| compound | symmetry | theory | remark | relative energy vs. the Ibam polymorph [meV/atom] |
|---|---|---|---|---|
| SiS2 | P63/mmc | r2SCAN | doubtful: it includes the strain energy of another functional's geometry | 626.5 |
| BeCl2 (beryllium chloride) | Fm-3m | r²SCAN+D3(BJ) | - | 1128 |
| ilmenite-type ZnSiO3 | R-3 | SevenNet-0 (machine-learned potential) | - | 120.5 |
| SiSe2 (silicon diselenide) | I-42d | LDA | - | -19.10 |